DFT results

We ran LAK on intermetallic NbNi2 (Cmcm) (+1.6% biaxial strain in the (001) plane, other dimensions held) and found that its density of states within about 0.2 eV of the Fermi level is 0.520 states/eV per atom. When Cs4RbCuO2Te (P4/mmm) (on the lattice of Cs4RbCuO2Se) is calculated with r2SCAN meta-GGA, the calculated band gap is 1.00 eV. When the lithium barium bismuth arsenide Li2Ba2BiAs (P-6m2) is calculated with PBEsol+D3(BJ), the hole mass (harmonic mean over directions) is 0.183 m_e. When Ag4Sn2S2Te3Se (P1) is calculated with PET-OMat-S (machine-learned potential), the volume is 30.0 Å³/atom. We ran r2SCAN meta-GGA on Cu5S2SeTe2 (R3m) and found that its density is 5.783 g/cm³, its mean distance to the nearest neighbour is 2.338 Å, its lattice constant a is 3.793 Å and its mean distance from the Cu site to its 4 nearest neighbours is 2.388 Å. When intermetallic Cr2Ir (Cmcm) (+1.12% shear strain between [100] and [010]) is calculated with DFT (PBEsol), the calculated band gap is 0.00 eV. When Ba4AsP11 (P1) is calculated with DSH, the calculated band gap is 2.14 eV. We ran PET-OMat-S (machine-learned potential) on PdNiSi2 (Pmm2) (remark: without LO-TO splitting) and found that its highest zone-center phonon is 374 cm-1.